At the HSE06 with spin–orbit coupling level, La₂OTe₂ (space group Ibam, No. 72) shows an undoped thermopower at 300 K with ∇T along c of 91 μV K⁻¹, an undoped thermopower at 600 K with ∇T along c of 15 μV K⁻¹ and an undoped thermopower at 900 K with ∇T along c of -20 μV K⁻¹.